Calculated properties

Calculations on the neutral manganese vacancy in double perovskite Sc₂MnNiO₆ (40-atom cell, from the pure elements) with r2SCAN+rVV10 (remark: not the ground state; doubtful: it includes the strain energy of another functional's geometry) yield a ΔE_f of 7.36 eV.
With DFT-HSE06, we obtain for neutral aluminum on the iron site in FeCoNiAl (space group F4̄3m) (32-atom cell, from the pure elements) (remark: doubtful: it includes the strain energy of another functional's geometry) a ΔE_f of -0.79 eV.
With PET-OMat-S (machine-learned potential), we obtain for the neutral platinum vacancy in EuPtSi (space group P2₁3) (24-atom cell, from the pure elements) a ΔE_f of 2.70 eV.
With DFT-HSE06, we obtain for a neutral Cu-on-Ru antisite (site 1 of 3) in Ti4TaRu3Cu2 (space group Cm) (30-atom cell, from the pure elements) (remark: doubtful: it includes the strain energy of another functional's geometry) a ΔE_f of 1.78 eV.
With DFT-PBEsol, we obtain for a neutral Ga-on-In antisite (site 1 of 4) in In4Ga2N5As (space group P1) (24-atom cell, from the pure elements) a ΔE_f of -0.89 eV.
With DFT-r2SCAN, we obtain for a neutral Ge vacancy (site 2 of 6) in PbSi5Ge6 (space group P3m1) (36-atom cell, from the pure elements) (remark: doubtful: the cell's symmetry or starting geometry may have kept it from a lower structure) a ΔE_f of -0.35 eV.
With r2SCAN+D3(BJ), we obtain for a neutral native cesium interstitial in CsTiTe₂ (space group C2/c) (32-atom cell, from the pure elements) (remark: doubtful: it includes the strain energy of another functional's geometry) a ΔE_f of -0.14 eV.
Calculations on a neutral native strontium interstitial in BaSrMn₂O₅ (space group P4/mmm) (36-atom cell, from the pure elements) with DFT-HSE06 (remark: not the ground state; doubtful: it includes the strain energy of another functional's geometry) yield a ΔE_f of 2.55 eV.
With r2SCAN+rVV10, we obtain for a neutral P vacancy in Al5N4P (space group I-4m2) (50-atom cell, from the pure elements) a ΔE_f of -0.44 eV.
Calculations on the neutral titanium vacancy in TiTaNi₂Si₂ (space group Amm2) (24-atom cell, from the pure elements) with DFT-HSE06 (remark: doubtful: it includes the strain energy of another functional's geometry) yield a ΔE_f of 3.05 eV.
With DFT-HSE06, we obtain for the neutral gold vacancy in Hf₂ZrIrAu₂Al₃ (space group Amm2) (36-atom cell, from the pure elements) (remark: doubtful: it includes the strain energy of another functional's geometry) a ΔE_f of 3.18 eV.
With DFT-PBEsol, we obtain for neutral tungsten on the molybdenum site (6-fold site) in ordered W₂.₅Mo₂.₅Ge₃ (space group P1) (32-atom cell, from the pure elements) a ΔE_f of 0.44 eV.
With PET-OMAD-S (machine-learned potential), we obtain for the neutral platinum vacancy (next to 4 Mg and 8 Pt) in MgPt₆Bi (space group P4/mmm) (32-atom cell, from the pure elements) a ΔE_f of 2.04 eV.
Calculations on a neutral Zn-on-Cu antisite (next to 6 Cu, 5 La and 1 Zn) in La3Cu8Zn (space group P3m1) (36-atom cell, from the pure elements) with DFT-HSE06 (remark: doubtful: it includes the strain energy of another functional's geometry) yield a ΔE_f of -0.39 eV.
With DFT-HSE06, we obtain for neutral oxygen at an interstitial site in Cs₂CaSe₂ (space group C2/c) (30-atom cell, from the pure elements) (remark: doubtful: it includes the strain energy of another functional's geometry) a ΔE_f of -1.17 eV.
Calculations on the neutral iron vacancy in UFe₃B₂ (space group P6/mmm) (36-atom cell, from the pure elements) with MACE-MPA-0 (machine-learned potential) yield a ΔE_f of 2.25 eV.
Calculations on the neutral copper vacancy (next to 12 Cu) in Cu₇Al (space group Fm3̄m) (32-atom cell, Al-rich) with PET-OMAD-S (machine-learned potential) yield a ΔE_f of 0.97 eV.
Calculations on a neutral Sn-on-Sb antisite in La3SnSb2 (space group Immm) (30-atom cell, from the pure elements) with MACE-MPA-0 (machine-learned potential) yield a ΔE_f of 1.43 eV.
Calculations on the neutral selenium vacancy (site 2 of 3) in Hf₂TaSe₃Te₃ (space group P3m1) (36-atom cell, from the pure elements) with DFT (LDA) (remark: doubtful: it includes the strain energy of another functional's geometry) yield a ΔE_f of 4.31 eV.
With optB88-vdW, we obtain for a neutral Al-on-Zr antisite in Zr2AlN (space group R-3m) (52-atom cell, from the pure elements) (remark: doubtful: it includes the strain energy of another functional's geometry) a ΔE_f of 1.92 eV.
With DFT-PBEsol, we obtain for a neutral Pd vacancy (next to 5 Au, 4 Pd and 3 Sc) in Sc2Pd5Au5 (space group C2/m) (36-atom cell, from the pure elements) a ΔE_f of 1.59 eV.
With DFT (LDA), we obtain for neutral argon at an interstitial site in Rb₂TeO₄ (space group I4/mmm) (35-atom cell, from the pure elements) (remark: doubtful: it includes the strain energy of another functional's geometry) a ΔE_f of 2.40 eV.
Calculations on a neutral Se vacancy (next to 2 Nb and 1 Pd) in PdNb2S2Se4 (space group C2/m) (27-atom cell, from the pure elements) with SevenNet-l3i5 (machine-learned potential) (remark: doubtful: it includes the strain energy of another functional's geometry) yield a ΔE_f of 1.41 eV.
With r2SCAN+D3(BJ), we obtain for a neutral Br vacancy in BaH2O7Br2 (space group C2/c) (24-atom cell, from the pure elements) a ΔE_f of 1.35 eV.